| crystal | case | method | remark | result |
|---|---|---|---|---|
| α-cristobalite SiO2(101) with 4.9 single silanols per nm² | reaction O-H* + WCl6 → O-WCl5* + HCl (first ligand exchange), 1.63 nm² cell | transition-state theory on HSE06-D3(BJ)//r2SCAN+rVV10 | r2SCAN+rVV10 missed its lab check on barriers; a lower path may exist | log10 k for the surface reaction of the adsorbed reactant (k in s⁻¹, 300 °C) 4.9; log10 k for the surface reaction of the adsorbed reactant (k in s⁻¹, 400 °C) 5.9 |
| NH2/NH-terminated β-Si3N4(0001) (6.0 NH2 nm⁻², 6.0 NH nm⁻²) | reaction N-H* + Fe(iPr-amd)2 → N-Fe(iPr-amd)* + HiPr-amd (first ligand exchange; iPr-amd = N,N'-diisopropylacetamidinato), 1.50 nm² cell | transition-state theory on rev-vdW-DF2//r2SCAN+rVV10 | r2SCAN+rVV10 missed its lab check on barriers; the products lie above the transition state | log10 k (s⁻¹) for barrier crossing from the adsorbed state, 100 °C 3.2; log10 k (s⁻¹) for barrier crossing from the adsorbed state, 200 °C 5.2; log10 k (s⁻¹) for barrier crossing from the adsorbed state, 300 °C 6.5; log10 k (s⁻¹) for barrier crossing from the adsorbed state, 400 °C 7.4 |